Simulation summary

1. diffusion of the As interstitial or interstitialcy along the Σ5 (310)[001] symmetric tilt grain boundary in diamond-cubic Si, charge 0: DFT-PBEsol (remark: not checked against measurements) energy barrier to migration along [001] 0.56 eV, energy barrier to migration along [1-30] 0.72 eV, lowest-direction migration energy relative to bulk 0.31 eV, migration barrier in the easiest direction minus the bulk's, plus the segregation energy -0.99 eV
2. baddeleyite (zirconia), H interstitial: DFT-HSE06 nearest-neighbor H-O distance (charge state +1) 0.98 Å, nearest-neighbor H-Zr distance (charge state -1) 1.98 Å
3. copper in Fm-3m, Ir diffusion via vacancies, on Cu's site, paired with a vacancy of Cu: PBEsol on r2SCAN geometries (remark: the same calculation in r2SCAN missed its lab check on differences between solutes) diffusion activation energy at the equilibrium vacancy concentration 2.77 eV, activation energy for diffusion with a frozen-in vacancy concentration 1.52 eV
4. gas-phase reaction ZnCl(OiPr) → ZnHCl + Me2CO: transition-state theory on ωB97M(2)//PBE0-D3(BJ) (remark: not checked against measurements) decadic logarithm of k∞ in s⁻¹ at a temperature of 200 °C -2.2, decadic logarithm of k∞ in s⁻¹ at a temperature of 300 °C 0.6, decadic logarithm of k∞ in s⁻¹ at a temperature of 400 °C 2.5
5. bare NiSi(010), in the setting Pnma, whose b is the shortest axis, surface Ni atom (bonded to H and 4 Si; 0.2 Å above the adsorbate-free surface's top heavy atom) beside intact adsorbed SiHMe3, coverage 0.89 per nm²: r2SCAN on r2SCAN+rVV10 geometries (remark: the thin slab distorts; the surface is metastable, as it has a lower form) Bader charge on Ni in the ground state -0.40 e, Bader charge on core-ionised Ni, counting the hole's positive charge -0.02 e
6. bare (0001) surface of β-Si3N4, etch step NF3(g) → 3 F (each on 1 Si) + N (on 1 N), with the surface's Si-N parted (NF3 breaking its N-F bond), 1.50 nm² cell: r2SCAN+rVV10 (remark: the surface is metastable, as it has a lower form) ZPE correction to the reactant adsorption energy 0.07 eV, zero-point vibrational energy (ZPVE) contribution to the reaction energy from isolated reactants to product 0.05 eV
7. an isolated pair of neutral Hf atoms, lowest electronic state found: scalar-relativistic r2SCAN energy gap between the two lowest electronic configurations found at 1.2 Å 0.71 eV, energy gap between the two lowest electronic configurations found at 1.3 Å 0.09 eV, energy gap between the two lowest electronic configurations found at 1.4 Å 0.22 eV, energy gap between the two lowest electronic configurations found at 1.5 Å 0.44 eV, energy gap between the two lowest electronic configurations found at 1.6 Å 0.43 eV, energy gap between the two lowest electronic configurations found at 1.8 Å 0.16 eV
8. (101)-oriented α-cristobalite SiO2 with a single-silanol surface concentration of 4.9 × 10¹⁴ cm⁻², surface O atom (bonded to H and Si, and to Zr of the adsorbate; donating an H bond to O; level with the adsorbate-free surface's top heavy atom) beside the adsorbed product of the step O-SiMe3* + ZrCl4 → O-ZrCl3* + SiMe3Cl (earlier: SiMe3(NMe2) binds at O-H and loses NMe2 as HNMe2), coverage 0.61 per nm²: r2SCAN on r2SCAN+rVV10 geometries (remark: the product may have lower forms) Bader charge on O in the ground state -1.48 e, Bader charge on core-ionised O, counting the hole's positive charge -0.92 e
9. amorphous In2O3, O atom (of a hydroxyl; neighbours In at 2.16 Å (which has 5 O), In at 2.33 Å (5 O), In at 2.34 Å (6 O); H at 0.967 Å; 0.97 Å from the defect) at interstitial H (charge +1; as a hydroxyl; nearest metals In at 2.7 Å, In at 2.7 Å, In at 2.7 Å, In at 2.8 Å and In at 2.9 Å), 1 eV broadening, energy scale calibrated to ZnO's measured peak: LAK with a full core hole on r2SCAN geometries (remark: such values missed their lab check; a learned potential made the glass) O K-edge absorption onset at a cross section of 0.25 Mb 533.24 eV, absorption-weighted mean photon energy ⟨E⟩ at the O K edge from 528 to 548 eV 539.23 eV, O K-edge XAS peak position (1st of 3 peaks) 535.4 eV, photon energy of O K-edge absorption peak 2 of 3 539.0 eV, O K-edge photoabsorption peak location (no. 3 of 3) 546.2 eV
10. the Ti vacancy on Si-terminated C49 TiSi2(021), ideal cut: DFT-r2SCAN (remark: not checked against measurements; its lowest form is Si vacancy plus Ti vacancy plus Si adatom; another, rearranged cut of this plane is lower; this ideal face wouldn't be stable in equilibrium) effective energy of formation at 300 °C with respect to the bulk stoichiometric crystal 0.62 eV
11. 3-layer-thick H-MoTe2 film stacked AbA-CaC-AbA, sites lettered from the bottom, anions in capitals, doped by two symmetric gates, carriers at 300 K, atoms held fixed: r2SCAN+rVV10 (remark: not checked against measurements) share of the doped holes in layer 1 from the bottom at p_2D = 0.3×10¹³ cm⁻² 0.33, share of the doped holes in layer 2 from the bottom at p_2D = 0.3×10¹³ cm⁻² 0.33, share of the doped holes in layer 3 from the bottom at p_2D = 0.3×10¹³ cm⁻² 0.33, fraction of the added charge held by layer 1 from the bottom with the stack doped to 0.3×10¹³ electrons per cm² 0.22, fraction of the added charge held by layer 2 from the bottom with the stack doped to 0.3×10¹³ electrons per cm² 0.57, fraction of the added charge held by layer 3 from the bottom with the stack doped to 0.3×10¹³ electrons per cm² 0.22
12. gas-phase ion-pair formation e⁻ + Se(SiMe3) → Se⁻ + SiMe3⁺ + e⁻: PBE0-D3(BJ)//ωB97X-D3(BJ) (remark: not checked against measurements) thermodynamic threshold (T = 0 K) 7.68 eV
13. isolated system of one neutral silicon atom and one neutral barium atom, lowest electronic state found, relative to the separate atoms: scalar-relativistic r2SCAN (remark: not checked against measurements) interatomic potential at 1.2 Å 73.49 eV, interatomic potential at 1.3 Å 50.02 eV, interatomic potential at 1.4 Å 33.48 eV, interatomic potential at 1.5 Å 22.02 eV, interatomic potential at 1.6 Å 14.19 eV, interatomic potential at 1.8 Å 5.278 eV
14. an extra In atom in amorphous SiO2 with one OH group to six Si, charge 0, mean over cells' lowest sites: DFT-r2SCAN (remark: the glass is a bond-switching model) Bader charge of In 1.09 e, net magnetic moment (spin) 1 μ_B
15. gas-phase dissociation PMe2(iPr) → PMe2 + iPr: B2GP-PLYP-D3(BJ)//ωB97X-D3(BJ) (remark: not checked against measurements) BDE(0 K) 2.83 eV
16. native oxide of tungsten, modeled as amorphous WO3 with 4.1 OH per nm², reaction [C4H9O3P]H* + MoCl5 → [C4H9O3P]MoCl4* + HCl at a full inhibitor layer of butylphosphonic acid (bound by BuPO3H2 + OH* → PC4H10O3* + H2O; 1.4 per nm²), less one molecule per cell,, 1.46 nm² cell, gas at 10 Pa: transition-state theory on r2SCAN+rVV10 (remark: not checked against measurements; from a constrained structure, not a true saddle; one patch of a glass that a learned potential made; the true top may be higher; with estimated vibrations) log10 of the site-normalized net reaction rate in s⁻¹ at 250 °C, with competing channels neglected 3.1, log10 of the site-normalized net reaction rate in s⁻¹ at 400 °C, with competing channels neglected 2.2, log10 of the site-normalized net reaction rate in s⁻¹ at 550 °C, with competing channels neglected 1.7
17. transition state for the gas-phase abstraction reaction In(CH3)3 + OH → In(CH2)(CH3)2 + H2O, doublet path: ωB97X-D3(BJ) breaking carbon–hydrogen bond distance 1.39 Å, C-H Mayer bond order (breaking bond) 0.51, length of the forming O–H bond 1.26 Å, Mayer bond order between the bond-forming O and H atoms 0.44
18. transition state of the gas-phase protolysis Rh(Me-amd)(CO)2 + HCOOH → Rh(HCOO)(CO)2 + HMe-amd, singlet path; HMe-amd: N,N'-dimethylacetamidine, Me-amd: N,N'-dimethylacetamidinate: ωB97X-D3(BJ) length of the forming H–N bond 1.11 Å, Mayer bond order between the bond-forming H and N atoms 0.69
19. ordered In0.125Al0.875N in Cm, Ge substitutional on In, an ordered alloy, with the pure elements as reservoirs: r2SCAN with HSE06 band edges (remark: not checked against measurements) defect formation energy with E_F halfway between the VBM and CBM -1.30 eV, preferred defect charge q with the electron chemical potential at mid-gap 1 e
20. a-InGaO (In:Ga = 2:1), O atom (bonded to 2 In and 1 Ga; 3.37 Å from the defect) at an O vacancy holding one H (charge -1; as H on metal; the missing O was bonded to 2 In and 1 Ga; nearest metals In at 1.4 Å, In at 1.9 Å, Ga at 2.2 Å, In at 3.4 Å and In at 3.4 Å): DFT-r2SCAN (remark: such values missed their lab check; a learned potential made the glass; metals trap two of the electrons, and in HSE06 such forms are almost never as stable as charge +1) ¹⁷O QCC (C_Q) 5.64 MHz, asymmetry parameter η of the electric field gradient tensor 0.74
21. freestanding HfO2 membrane with (010) faces and 6 cation layers, derived from the polar oIII polymorph (Pca2_1), polar axis c, with 2 HCl taken up on each face per 26 Å² cell: HSE06 on r2SCAN+rVV10 geometries (remark: not checked against measurements; sensitive to the arrangement of H) magnitude of the vacuum potential step across the slab 0.00 eV, IE shift vs. bare film (from bulk E_v, avg. of both faces) 0.95 eV
22. clean (100) surface of TiN, N atom (in C2H6N; bonded to 2 C, and to Ti of the surface) of the adsorbed product of the step SiMe2(NMe2)2 → SiMe2(NMe2)* + NMe2*, coverage 0.86 per nm²: RPBE ΔSCF on r2SCAN+rVV10 geometries (remark: its lab check passed, but had no case like this; the product may have lower forms) Fermi-referenced N 1s XPS binding energy calibrated to a single measured peak 397.81 eV, ΔE_B(N 1s) relative to the substrate line 0.59 eV
23. antipolar orthorhombic (Pbca) HfO2 with La on 6.25% of the cation sites, Ce on 3.12% of the cation sites and compensating vacancies on 1.56% of the O sites, stress-free, one quasi-random Hf29La2CeO63 cell: DFT-r2SCAN (remark: not checked against measurements) relative energy with respect to the ferroelectric Pca2_1 phase -7.3 meV per formula unit
24. amorphous In-Ga-Zn oxide (In:Ga:Zn = 2:1:2), O atom (bonded to 2 In and 1 Ga; 3.51 Å from the defect) at interstitial H (charge +1; as a hydroxyl; nearest metals Ga at 2.3 Å, Ga at 2.5 Å, Zn at 2.7 Å, Ga at 3.3 Å and In at 3.3 Å): DFT-r2SCAN (remark: such values missed their lab check; a learned potential made the glass; includes a lasting rearrangement of the glass) ¹⁷O QCC (C_Q) 4.98 MHz, asymmetry parameter η of the electric field gradient tensor 0.20